Q: What does vdW-DF-cx give for rhombohedral perovskite cesium germanium iodide?
A: The energy of formation is -0.86 eV/atom.

Experimentally, VO (Fm-3m) has a formation enthalpy of -418 kJ/mol (298 K).
Task: estimate the r²SCAN+D4 result for rock-salt VO [Fm-3m].
Answer: energy of formation -2.27 eV/atom

When ZrB2 (P6/mmm) is measured, the formation enthalpy is -308.78 kJ/mol, or -1.0668 eV/atom.
Q: What does SCAN give for AlB2-type zirconium diboride [P6/mmm]?
A: The energy of formation is -1.04 eV/atom.

Q: What does PBE give for rhombohedral Fe2LuO4 [R-3m]?
A: The energy of formation is -1.99 eV/atom.

In experiments on Sc2O3 (Ia-3), the formation enthalpy is -3.957 eV/atom (C-type (bcc), 298.15 K).
Q: What does r2SCAN give for cubic scandium oxide?
A: The energy of formation is -3.85 eV/atom.

Experimentally, TiC (Fm-3m) has a formation enthalpy of -43.9 kcal/mol (B1, 298 K).
Task: estimate the HSE06+D3 result for rock-salt TiC [Fm-3m].
Answer: energy of formation -1.06 eV/atom

As measured, Ca2MgSi2O7 (P-421m) has a formation enthalpy of -926.2 kcal/mol, or -3.347 eV/atom (akermanite, 298 K).
Q: What does r²SCAN+D4 give for åkermanite (dicalcium magnesium disilicate)?
A: The energy of formation is -3.26 eV/atom.

In the lab, AlTa2 (P42/mnm) shows a formation enthalpy of -34.2 kJ/mol (298 K, Knudsen effusion mass spectrometry).
Q: What does revPBE give for sigma-AlTa2?
A: The energy of formation is -0.25 eV/atom.